DFT results

* low quartz (SiO2), B–C defect pair (B_Si–C_Si), charge 0, spin 1/2, about C1 symmetry, nucleus: O with 1 Si at 1.66 Å, with the most spin: r2SCAN on HSE06 geometries quadrupole coupling eQVzz/h of ¹⁷O -15.7 MHz, net spin on the atom (in its Voronoi cell) 0.917 electrons
* non-crystalline InGaZnO4, O atom (bonded to 1 In, 2 Ga and 1 Zn; to 2 Ga and 1 Zn without the defect; 2.32 Å from the defect) at interstitial H (charge -1; as a hydroxyl; nearest metals Zn at 2.3 Å, Zn at 2.5 Å, Ga at 2.6 Å, Zn at 2.6 Å and Ga at 2.7 Å): r2SCAN meta-GGA (remark: not checked against measurements; a learned potential made the glass; metals trap two of the electrons, and in HSE06 such forms are almost never as stable as charge +1; without the cell's charged background, about 0.2 eV higher per unit of positive charge; with the core hole its sign may differ) initial-state O 1s binding-energy shift (relative to its element's mean in the defect-free film) 0.26 eV, initial-state O 1s binding-energy shift (relative to the same atom without the defect) 0.06 eV
* a-In–Ga–Zn–O with cation ratio In:Ga:Zn = 5:1:6, Zn atom (bonded to 3 O; to 4 O without the defect; 3.18 Å from the defect) at an O vacancy holding two H (charge +2; as one H on metal and a hydroxyl; the missing O was bonded to 1 In, 1 Ga and 1 Zn; nearest metals Zn at 1.7 Å, Ga at 2.0 Å, In at 2.8 Å, Zn at 3.3 Å and Zn at 3.3 Å): r2SCAN meta-GGA (remark: such values missed their lab check; a learned potential made the glass) quadrupole coupling C_Q of ⁶⁷Zn 50.2 MHz, field-gradient asymmetry η 0.51
* monoclinic HfO2 (#14), N–Si defect pair (N_O–Si_Hf), charge +2, spin 1/2, on the O site with 3 Hf at a mean 2.08 Å, about C1 symmetry, nucleus: Hf with 7 O at 2.03 to 2.28 Å, 4.37 Å from the atom with the most spin: PBEsol on HSE06 geometries (remark: the isotropic part lacks core polarization) isotropic ¹⁷⁷Hf hyperfine coupling a 7.23 MHz, axial ¹⁷⁷Hf hyperfine coupling b (A∥ = a + 2b) 0.80 MHz
* a-Si3N4 with 4.3 NH2/nm² and 4.3 NH/nm², reaction N-H* + Mo(NtBu)2(NMe2)2 → N-Mo(NtBu)2(NMe2)* + HNMe2 (Mo(NtBu)2(NMe2)2 = bis(tert-butylimido)bis(dimethylamido)molybdenum) at a full inhibitor layer of acetylacetone (enol) (bound by Hacac + NH2* → C5H7O2* + NH3; 3.4 per nm²), less one molecule per cell,, in-plane cell area 1.16 nm², pressure of the gas 10 Pa: transition-state theory on rev-vdW-DF2//r2SCAN+rVV10 (remark: not checked against measurements; from a constrained structure, not a true saddle; its edge-sharing tetrahedra may be unusually reactive; one patch of a glass that a learned potential made; the slab has a lower form; with estimated vibrations) log10 of the reverse rate constant in s⁻¹ (250 °C) 10.0, log10 of the reaction probability per collision (250 °C) -35.0
* Si(100)-(2×1), with one H on each dimer atom, band of the antisymmetric deformation of CH3 bonded to Al (4 modes per cell) at the reacting site after the step Si-H* + AlMe3 → Si-AlMe2* + CH4, 1.2 nm² cell: r2SCAN+rVV10 (remark: not checked against measurements; this method's intensities are noisy on Si and Ge, and weak ones by twofold or more; the product may have lower forms) infrared intensity (per cell, field normal to the surface) 6.0 km/mol
* the reaction Ru(C2H5)* → Ru* + C2H5* on Ru(0001): optB88-vdW//rev-vdW-DF2 (remark: this method puts whole depositions too far uphill) reaction energy (each species adsorbed separately) 0.13 eV
* a single Cu adatom on one layer of pseudomorphic Ru on Mo(110): transition-state theory on PBEsol with r2SCAN+rVV10's prefactor (remark: not checked against measurements; the added element's arrangement is assumed) rate per path of hopping in the easiest direction (25 °C) 490 s⁻¹, rate per path of hopping in the easiest direction (100 °C) 48000 s⁻¹, rate per path of hopping in the easiest direction (250 °C) 8.8e+06 s⁻¹, rate per path of hopping in the easiest direction (400 °C) 1.6e+08 s⁻¹
* Ir_6 on O-terminated TiN(111), O filling every site of the next N layer, most stable structure located, not reacted with the substrate: DFT (PBEsol) (remark: the same calculation in r2SCAN+rVV10 missed its lab check; rests on an intact structure that is metastable against reacting with the surface; an idealized termination) binding energy per atom against isolated adatoms (positive if bound) 3.12 eV, energy to detach one atom as an isolated adatom 4.47 eV, energy to split into adsorbed clusters of 4 and 2 atoms 5.34 eV, energy to split into adsorbed clusters of 3 and 3 atoms 5.83 eV
* Cl at the coincidence interface of Mo(110) with N-terminated WC-type TaN(0001), substituting for Mo 1.4 Å from the interface plane, one solute atom per 1.05 nm², matched at 15:14 surface cells, rotated by 0.4°, TaN strained by 1.4% and -0.7%: r2SCAN meta-GGA (remark: not checked against measurements; an idealized interface, with no sites tried inside the TaN) segregation energy from a substitutional site in bulk Mo (negative if bound) -1.23 eV